Computed values

| formula | symmetry | functional | linear thermal expansivity α averaged from 300 K to 1000 K using the r2SCAN meta-GGA [10⁻⁶/K] | constant-volume thermal pressure coefficient at room temperature from the r2SCAN functional [MPa/K] | r2SCAN Grüneisen parameter γ at room temperature | α_V/3 at room temperature (r2SCAN) [10⁻⁶/K] |
|---|---|---|---|---|---|---|
| Zn2PN3 | Cmc21 | r²SCAN+rVV10, quasi-harmonic to first order | 6.4 | 2.84 | 1.08 | 4.9 |